Simulation summary

PBEsol ΔSCF on r2SCAN+rVV10 geometries gives a surface O atom (bonded to Si, and to Hf of the adsorbate; 0.3 Å below the adsorbate-free surface's top heavy atom) beside the adsorbed product of the step O-Hf(NEtMe)3* + H2Se → O-Hf(NEtMe)2(SeH)* + HNEtMe (earlier: Hf(NEtMe)4 binds at O-H and loses NEtMe as HNEtMe) on low-cristobalite SiO$_{2}$ (101) facet terminated by single silanols at 4.9/nm² (adsorption density 0.61 nm⁻²) (remark: its lab check passed, but had no case like this; the product may have lower forms) an O 1s BE (vs. E$_{vac}$ of the adsorbate-free surface, one-point calibration to experiment) of 536.40 eV and a ΔE$_{B}$(O 1s) relative to the substrate line of -1.54 eV.